Compound  System  Functional  Remark  Total energy difference with respect to the Pca2_1 ferroelectric film [meV per formula unit]
polar orthorhombic HfO2 (space group 29) with cation-site Mg at 3.12% and compensating O vacancies on 1.56% of the O sublattice  in-plane cell vectors of the polar phase's (111) plane scaled by -1% biaxial strain, own orientation of lowest energy, one special quasi-random Hf31MgO63 cell  GGA-PBEsol  not checked against measurements  0.0
o-HfO2 (Pca2₁, polar)  film constrained in plane to the (111) net of the polar phase, biaxially strained by 0%, in its own energetically favored orientation  HSE06 on r2SCAN+rVV10 geometries  not checked against measurements  0.0
monoclinic (P21/c) Hf0.5Zr0.5O2 with Ti on 6.25% of the cation sites  clamped to the polar phase's (001) plane at -1% biaxial strain, in its own lowest orientation, one quasi-random Hf15Zr15Ti2O64 cell  GGA-PBEsol  not checked against measurements  -51.9
antipolar Hf0.5Zr0.5O2, orthorhombic, SG 61 (Pbca)  in-plane cell vectors of the polar phase's (111) plane scaled by 0% biaxial strain, own orientation of lowest energy, one special quasi-random Hf16Zr16O64 cell  r2SCAN+rVV10  not checked against measurements  -16.1
polar orthorhombic Hf0.5Zr0.5O2 (space group 29) with cation-site Y at 6.25% and compensating O vacancies on 1.56% of the O sublattice  in-plane cell vectors of the polar phase's (001) plane scaled by -1% biaxial strain, own orientation of lowest energy, one special quasi-random Hf15Zr15Y2O63 cell  HSE06 on r2SCAN+rVV10 geometries  not checked against measurements  0.0
antipolar orthorhombic (Pbca) ZrO2 with Gd on 6.25% of the cation sites and compensating vacancies on 1.56% of the O sites  clamped to the polar phase's (001) plane at -2% biaxial strain, in its own lowest orientation, one quasi-random Zr30Gd2O63 cell  GGA-PBEsol  not checked against measurements  -35.2
tetragonal (P42/nmc) Hf0.5Zr0.5O2 with Ga on 6.25% of the cation sites and compensating vacancies on 1.56% of the O sites  clamped to the polar phase's (001) plane at -1% biaxial strain, in its own lowest orientation, one quasi-random Hf15Zr15Ga2O63 cell  r²SCAN  the same calculation in r2SCAN+rVV10 missed its lab check; the tetragonal cell has distorted in this method  14.9
antipolar o-ZrO2 (Pbca) with 3.12% Mg cation substitution compensated by 1.56% vacancies on the O sublattice  in-plane cell vectors of the polar phase's (111) plane scaled by +2% biaxial strain, own orientation of lowest energy, one special quasi-random Zr31MgO63 cell  HSE06 on r2SCAN+rVV10 geometries  not checked against measurements  10.1